Calculated properties

Compound; System; Method; Remark; Q_Bader of N (ground state) [e]; Bader charge on N in the core-hole state, including the charge of the hole [e]
bare β-Si3N4(0001); "surface N atom (bonded to 2 Si, and to Si of the adsorbate; 0.1 Å below the adsorbate-free surface's top heavy atom) beside the adsorbed product of the step SiMe3(NMe2) → SiMe3* + NMe2*, coverage 0.67 per nm²"; r2SCAN on r2SCAN+rVV10 geometries; "the surface is metastable, as it has a lower form; the product may have lower forms"; -2.29; -1.72